DFT-HSE06 predicts that the ($\mathrm{Ca_{Hf}}$–$\mathrm{Zr_{Hf}}$) defect complex in monoclinic hafnia (charge -1, spin 1/2, about C1 symmetry, nucleus: Zr with 7 O at 1.95 to 2.30 Å, part of the defect, 3.83 Å from the atom with the most spin) (remark: this charge is never the stable one) has a site spin magnetisation (Voronoi-cell integration) of 0.000 electrons.
r²SCAN on HSE06 geometries predicts that a $\mathrm{Mo_{i}}$ center in 4H-silicon carbide (4H polytype, charge +1, spin 1/2, about C3v symmetry, nucleus: C with 4 Si at 1.88 to 1.99 Å and 1 Mo at 2.31 Å, 2.31 Å from the atom with the most spin, mean of 3 alike) has a site spin magnetisation (Voronoi-cell integration) of 0.006 electrons.
PBEsol on HSE06 geometries predicts that the ($\mathrm{Ga_{Si}}$–$\mathrm{S_{Si}}$) defect complex in diamond cubic silicon (charge 0, spin 1/2, about C3v symmetry, nucleus: Si with 4 Si at 2.36 to 2.37 Å, 5.88 Å from the atom with the most spin, mean of 6 alike) (remark: probably depends on the cell's size) has a site spin magnetisation (Voronoi-cell integration) of 0.008 electrons.
r²SCAN on HSE06 geometries predicts that the ($\mathrm{Hf_{Zr}}$–$\mathrm{La_{Zr}}$) defect complex in m-zirconium dioxide (charge 0, spin 1/2, about C1 symmetry, nucleus: La with 7 O at 2.25 to 2.45 Å, part of the defect, 2.38 Å from the atom with the most spin) (remark: a lower, rearranged state exists) has a site spin magnetisation (Voronoi-cell integration) of 0.023 electrons.
DD-PBE0 on HSE06 geometries predicts that the ($\mathrm{O_{P}}$–$\mathrm{Te_{P}}$) defect complex in zinc-blende gallium(III) phosphide (charge +1, spin 1/2, about C1 symmetry, nucleus: Ga with 3 P at 2.36 to 2.37 Å, with the most spin) (remark: this charge is never the stable one) has a site spin magnetisation (Voronoi-cell integration) of 0.351 electrons.
DFT-HSE06 predicts that the ($\mathrm{Ga_{Hf}}$–$\mathrm{La_{Hf}}$) defect complex in ordered Hf$_{0.5}$Zr$_{0.5}$O$_{2}$ (Pc, #7) (polar orthorhombic phase, Hf and Zr in alternate (001) planes, charge -1, spin 1/2, about C1 symmetry, nucleus: Hf with 7 O at 2.07 to 2.19 Å, 2.13 Å from the atom with the most spin) (remark: this charge is never the stable one) has a site spin magnetisation (Voronoi-cell integration) of -0.008 electrons, an atomic p spin population ρ$_{p}$ (PAW sphere) of -0.001 electrons and a N$_{d}$↑ − N$_{d}$↓ in the atom's PAW sphere of -0.007 electrons.